DFT results

PBE+D3(BJ) gives a freestanding sheet of HfSeTe (bilayer, parallel stacking, Te over Te) a density of states within about 0.2 eV of the Fermi level of 0.218 states/eV per atom and a binding energy of the two layers of 0.440 J/m².